DFT results

brannerite-type CdV2O6 (space group C2/m) by r2SCAN → net magnetic moment 0.0 μB per atom
zircon-type praseodymium vanadate by TASK (remark: 4f levels left out) → calculated excess of the least direct gap over the band gap in TASK 0.00 eV
triclinic Al₇MnBe₈Si₈N₂₄ (space group P1, no. 1) by r2SCAN → shear modulus 149 GPa, Young's modulus 362 GPa
orthorhombic PdTi₅ (space group Cmmm, no. 65) by r2SCAN+rVV10 → volume 16 Å³ per atom